With r2SCAN meta-GGA, we obtain for Li8Ag32AuF39 [P4, tetragonal] a crystal density of 7.04 g cm⁻³, an E_compound − E_competing phases of 46 meV per atom and an E_coh of 3.27 eV per atom.
With r2SCAN meta-GGA, we obtain for the (0001) face of W2Se3S [P63/mmc, hexagonal] a valence band maximum below the vacuum level of 5.33 eV.
With r2SCAN meta-GGA, we obtain for In2TiO5 [Pnma] a mean atomic volume of 11.9 Å³ per atom.
Calculations on RaSi5PN9 [Cc] with r2SCAN meta-GGA yield a G-modulus of 116 GPa and an E of 289 GPa.
Calculations on TlGa2(BO3)3 [P-62c] with r2SCAN+rVV10 yield a ΔEf of -2.16 eV per atom.
With r2SCAN meta-GGA, we obtain for Ta2Ru3Cd2 [I4/mmm, tetragonal] a magnetization M of 0.00 μB/atom.
With r2SCAN+rVV10, for its lowest face, we obtain for CsTi3SnBi3 [R-3m, rhombohedral] a specific surface energy of 0.16 J/m2 and an electron work function of 1.42 eV.
Calculations on Fe2Co3Al [P-3m1] with r2SCAN meta-GGA yield a ΔEf of -0.34 eV per atom.
With r2SCAN+rVV10, we obtain for RbKLi2O2 [Pcca] a bulk modulus of 40 GPa.
In experiments on Ga0.5In0.5Sb (alloy, F-43m), the band gap is 0.43 eV. Calculations on InGaSb2 [I-42d, tetragonal] with HSE06 hybrid DFT yield a computed E_gap of 0.58 eV.
With r2SCAN meta-GGA, we obtain for TlGaF4 [I4/mcm, tetragonal] an ε∞ (r2SCAN) of 2.82.
With r2SCAN meta-GGA, we obtain for Ti4MoCo3 [P4/mmm] (remark: the magnetic order is undecided) a site magnetic moment (max.) of 1.46 μB, a magnetization of 0.22 T, a spin polarization ratio at the Fermi energy (absolute value) of 28 % and an energy of the lowest non-ferromagnetic order relative to the ferromagnetic state of 3 meV per magnetic atom.
With r2SCAN meta-GGA, we obtain for the (001) face of Ag4AuRu3(SO4)8 [P-1, triclinic] a surface energy σ of 0.37 J/m2.
With HSEsol, we obtain for NiAs-type MgS a magnetization M of 0.00 μB/atom.
Calculations on WPN [P3m1, trigonal] with HSE06 hybrid DFT yield a computed minimum direct band gap of 1.30 eV, a computed fundamental gap including spin–orbit effects of 0.73 eV, a crystal density of 10.44 g cm⁻³ and an E_compound − E_competing phases of 6 meV per atom.
Calculations on Ag15Al16RhSe24S8 [P1, triclinic] with r2SCANh (remark: the magnetic order is undecided) yield a site magnetic moment (max.) of 1.36 μB and a magnetization of 0.02 T.